Crystal; Symmetry; Theory; Result
YHBr2; R3m; r2SCAN+rVV10; "energy above hull 0.0 meV/atom; cohesive energy 4.17 eV/atom; density 4.69 g/cm³"
tetragonal GaSiTe₄; I4̄; r2SCAN+rVV10; "interband ε2 (3 eV) 8.0; interband ε2 (5 eV) 12"
orthorhombic CoTiV; Cmcm; DFT-r2SCAN; mean interband ε2 from 800 to 2500 nm 40
AuBe5; F-43m; DFT-r2SCAN; "elastic constant (C11) 334 GPa; elastic constant (C12) 50.3 GPa; elastic constant (C44) 124 GPa"
tetragonal CaRh₂Y; P4/mmm; DFT-r2SCAN; bulk modulus 89 GPa
hexagonal In₃Ir₂PtY₃; P6̄2m; DFT-r2SCAN; "mean Bader basin volume (Y) 15.2 Å³; mean Bader basin volume (Ir) 29.3 Å³; mean Bader basin volume (Pt) 25.6 Å³; mean Bader basin volume (In) 20.8 Å³"
orthorhombic AlPtScSi; Cmc2₁; DFT-r2SCAN; "interband ε2 (3 eV) 15; interband ε2 (5 eV) 9.3"
rhombohedral Ni₂PdSc₄Zn; R3̄m; DFT-r2SCAN; "states at the Fermi level per eV per atom of its element (Sc 3d) 0.69; states at the Fermi level per eV per atom of its element (Ni 3d) 0.60; states at the Fermi level per eV per atom of its element (Pd 4d) 0.24; states at the Fermi level per eV per atom of its element (Zn 3d) 0.013"